We ran LAK on r2SCAN geometries on an O atom (bonded to 3 In and 1 Ga; 2.87 Å from the defect) at interstitial H (charge -1; as a hydroxyl; nearest metals Ga at 2.2 Å, In at 2.6 Å, In at 2.6 Å, Zn at 2.9 Å and In at 3.4 Å) in InGaZnO4 quenched into the amorphous state at 270 K ps⁻¹ (remark: such values missed their lab check; a learned potential made the glass; it may ionize in a larger cell; metals trap two of the electrons, and in HSE06 such forms are almost never as stable as charge +1) and found that its quadrupole coupling C_Q of ¹⁷O is -2.04 MHz.